Simulation summary

Crystal; Space group; System; Method; Remark; Result; experiment
trigonal InGaP2; P3m1, No. 156; -; PBEsol; -; volume per atom 23 A^3/atom; -
rhombohedral Mg3Pb5S7Se; R3m, No. 160; -; PBEsol; -; formation energy per atom -0.8 eV per atom; -
monoclinic Ta5NbN6; Cm, No. 8; uniaxially strained by +1% along [100]; r²SCAN; -; "ΔE vs. the undeformed cell 1.580 meV per atom; uniaxial stress (+ tensile, − compressive) 4.427 GPa"; -
tetragonal Sr2Hf2O5Te; I422, No. 97; -; r²SCAN; -; volume per atom 17 A^3/atom; -
orthorhombic Cu4CoNiSn2; Amm2, No. 38; uniaxially strained by +1.2% along [001]; SevenNet-l3i5 (machine-learned potential); -; "ΔE vs. the undeformed cell 0.616 meV per atom; uniaxial stress (+ tensile, − compressive) 1.184 GPa"; -
orthorhombic Sr3Zr2TiO9; Cmmm, No. 65; -; PBE; -; computed bandgap 2.6 eV; -
hexagonal VSiC2; P6_3mc, No. 186; -; PBE; -; formation energy per atom 0.1 eV per atom; -
orthorhombic Pb3SnTi2O9; Pmm2, No. 25; -; r²SCAN; doubtful; directionally averaged hole effective mass (harmonic mean) 0.579 m₀; -
orthorhombic LiInHf2O6; Pmm2, No. 25; pressure: 3 GPa; PBEsol; -; "unit-cell edge length a 3.521 Å; cell parameter along the b axis 7.916 Å; cell length c 4.859 Å; crystal density 7.048 g cm⁻³; mean NN distance 1.994 Å; minimum first-shell coordination distance d_min of O 1.935 Å"; -
TiTaSi4; F222; -; PBEsol; -; volume per atom 14 A^3/atom; -
rhombohedral In2GaAl2P5; R3m, No. 160; -; r²SCAN; -; conduction-band effective mass 0.16 m₀; -
WSSe; -; sheet, -1.6% biaxial strain in its plane; r²SCAN; -; wavenumber of the lowest-lying optical phonon at the Brillouin zone centre (negative if imaginary) 205.3 cm^-1; -
rhombohedral Al2AsSb; R3m, No. 160; +2.4% biaxial strain parallel to (10-10); LAK; -; wavenumber of the lowest-lying optical phonon at the Brillouin zone centre (negative if imaginary) 73.86 cm^-1; -
alpha-Pd3Mg; -; -; r2SCAN+SOC; -; mean density of states in a window of roughly ±0.2 eV centred on EF 0.797 states/eV per atom; -
In6TeSSe4; Cm; -; SevenNet-l3i5+D3(BJ) (machine-learned potential); -; wavenumber of the lowest-lying optical phonon at the Brillouin zone centre (negative if imaginary) 32.61 cm^-1; -
cubic CsPbF3; Pm-3m; -; GW (G0W0@PBE); -; computed direct band gap 4.426 eV; -
hexagonal Ni3As; P6_3/mmc, No. 194; -; PBEsol; -; computed bandgap 0.0 eV; -
orthorhombic HfTiNbN3; Cmmm, No. 65; -; MACE-MPA-0 (machine-learned potential); -; volume per atom 11 A^3/atom; -
cubic Ca3AsP; Pm-3m, No. 221; -; PBEsol; doubtful: the gap is so narrow that the bands may be crossed or inverted; computed direct band gap 0.143 eV; -
zincblende CdSe; -; -; PBE+D3; -; incompressibility 51 GPa; CdSe (P63mc): bulk modulus 55 GPa
monoclinic MnBr2; C2/m, No. 12; -; HSEsol; -; maximum spin magnetic moment on a single atom 4.540 μB; MnBr2 (trigonal, P-3m1): ordered moment 5 μB (for Mn, 1.35 K)
orthorhombic SbBN2; Pmmn, No. 59; pressure: 3 GPa; LDA; -; mean density of states in a window of roughly ±0.2 eV centred on EF 0.288 states/eV per atom; -
trigonal TiO2; P3_121, No. 152; -; r2SCANh; -; computed bandgap 4.7 eV; TiO2 (anatase, I41/amd): band gap 3.2 eV (bulk value)
cubic ScSn2; Fd-3m, No. 227; -; r²SCAN; -; "crystal density 6.074 g cm⁻³; mean NN distance 3.184 Å; unit-cell edge length a 8.516 Å; mean Sn-site bond distance (CN = 6) 3.011 Å"; -